MgGeTe2 (R-3m, #166) by HSE06 => calculated band gap 0.63 eV